Simulation summary

Ni3Sn (space group P63/mmc), (0001) surface, 4.3 Å film / PET-MAD-S 1.6 (machine-learned potential) / γ_surf 1.6 J/m²